trigonal yttrium oxyfluoride, $\mathrm{Au_{i}}$ center by HSE06 (remark: the guest may have taken a host atom's site) => nearest-neighbour Au–F distance, charge state -1 2.63 Å